compound  system  theory  remark  result
elementary step AlH(CH3)2* → AlH(CH3)* + CH3* over the Al termination of Al3Ti(110) in the presence of preadsorbed fluorine (15.0 atoms/nm²)  1.4 nm² of surface per periodic cell  harmonic transition-state theory on r²SCAN+rVV10//rev-vdW-DF2  the same calculation in rev-vdW-DF2 missed its lab check on clean surfaces' barriers; the surface itself rearranges; the layer rearranges into a lower form than its reference; the layer has a lower arrangement that the search missed; the barrier may be too high, as the path starts above the reactants' lowest state; the saddle has no imaginary mode on a rigid slab; the layer rearranges into a higher form than its reference, and a lower one may exist; may include a further rebuilding of the surface; the saddle is mainly another motion than the bond's breaking  log10 of the backward rate constant in s⁻¹ (300 °C, per site at unit coverages) -14.1
reaction AlH(CH3)2* → Al(CH3)2* + H* on Al-terminated RuAl(100) precovered with 6.5 CH3 per nm²  1.07 nm² of surface per periodic cell  harmonic transition-state theory on optB88-vdW//rev-vdW-DF2  the same calculation in rev-vdW-DF2 missed its lab check on clean surfaces' barriers; the layer rearranges into a higher form than its reference, and a lower one may exist; an adsorbed state may be short-lived; the barrier may be too high, as the path starts above the reactants' lowest state  log10 of the backward rate constant in s⁻¹ (300 °C, per site at unit coverages) 4.9
reaction Mo((CH3)3CN)2Cl* + Al(CH3)3Cl* → Mo((CH3)3CN)2(CH3)Cl* + Al(CH3)2Cl* on Mo(110)  -  harmonic transition-state theory on RPBE//rev-vdW-DF2  a ligand is bound by another atom than usual; the path may rise further; only an estimate, as no saddle converged; further bonds break past the saddle  log10 of the backward rate constant in s⁻¹ (300 °C, per site at unit coverages) 2.6
elementary step *HCl → *Cl + *H on the Al-terminated (100) surface of NiAl  -  harmonic transition-state theory on rev-vdW-DF2  this method missed its lab check on barriers; probably too high; no saddle, as the path falls straight to the products; a reactant or product has no intact minimum  log10 of the backward rate constant in s⁻¹ (300 °C, per site at unit coverages) -3.7
loss of one H atom from adsorbed CH3CCH2 to the Si/Ti-terminated Ti5Si3(0001) surface, leaving CH3CCH* and H*  -  harmonic transition-state theory on RPBE//rev-vdW-DF2  the program warned about an electronic state; no saddle, as the path falls straight to the products  log10 of the backward rate constant in s⁻¹ (300 °C, per site at unit coverages) -3.4
reaction Hf(CH3)2Cp2* → Hf(CH3)2(Cp)* + (Cp)* on Hf/N-terminated HfN(100)  -  harmonic transition-state theory on rev-vdW-DF2  this method missed its lab check on barriers; the saddle is mainly another motion than the bond's breaking  log10 of the backward rate constant in s⁻¹ (300 °C, per site at unit coverages) -12.0; log10 of the reaction probability per collision from the gas (300 °C) -4.4
dissociation of adsorbed Zn(C2H5)Cl into adsorbed Zn(C2H5) and Cl on Ni(111)  -  harmonic transition-state theory on optB88-vdW//rev-vdW-DF2  the same calculation in rev-vdW-DF2 missed its lab check on barriers; no saddle, as the path falls straight to the products; a reactant or product has no intact minimum  log10 of the backward rate constant in s⁻¹ (300 °C, per site at unit coverages) 8.9
SiH3Cl* → SiH2Cl* + H* on F-precovered, Si-terminated tetragonal MoSi2(112) (16.9 F/nm²)  1.24 nm² of surface per periodic cell  harmonic transition-state theory on r²SCAN+rVV10//rev-vdW-DF2  the same calculation in rev-vdW-DF2 missed its lab check on clean surfaces' barriers; the surface itself rearranges; the layer rearranges into a higher form than its reference, and a lower one may exist; the layer has a lower arrangement that the search missed; may include a further rebuilding of the surface  log10 of the backward rate constant in s⁻¹ (300 °C, per site at unit coverages) 6.6